DFT results

rhombohedral BaPd2Ge(11-20) [R-3m, no. 166], 13.1 Å slab; PET-OMAD-S (machine-learned potential); surface formation energy: 0.86 J m-2
cubic CaLaInGa(110) [F-43m, no. 216], 10.7 Å slab; vdW-DF (remark: doubtful: it includes the strain energy of another functional's geometry); surface formation energy: 0.75 J m-2
trigonal RuRh(10-11) [P-3m1, no. 164], 9.0 Å slab; DFT (PBEsol); surface formation energy: 3.38 J m-2
tetragonal Sc2NiIn(110) [P4/mmm, no. 123], 9.0 Å slab; DFT (PBEsol); surface formation energy: 1.25 J m-2
ZrTa4C5 [I4/mmm], (001) surface, 11.2 Å film; HSE06 hybrid DFT (remark: doubtful: it includes the strain energy of another functional's geometry); surface formation energy: 1.87 J m-2
Zr4ZnIn [C2/m], (110) surface, 7.2 Å film; r2SCAN meta-GGA; surface formation energy: 1.54 J m-2
hexagonal ZrTaAlC(10-10) [P63mc, no. 186], 8.2 Å slab; DFT (PBEsol); surface formation energy: 2.77 J m-2
monoclinic Ca3Al2Ge4(010) [C2/m, no. 12], 4.1 Å slab; r2SCAN meta-GGA; surface formation energy: 0.99 J m-2
Ag2ClBr [I-42d], (110) surface, 4.2 Å film; HSEsol (remark: doubtful: it includes the strain energy of another functional's geometry); surface formation energy: 0.13 J m-2
Na2TlPO4 [I-42m], (100) surface, 8.4 Å film; r2SCAN+D3(BJ); surface formation energy: 0.75 J m-2
Al5PAsSb3 [R3m], (11-20) surface, 6.3 Å film; HSE06 hybrid DFT; surface formation energy: 0.67 J m-2
Pt4Si [P4/nmm], (100) surface, 5.9 Å film; DFT (PBEsol); surface formation energy: 2.00 J m-2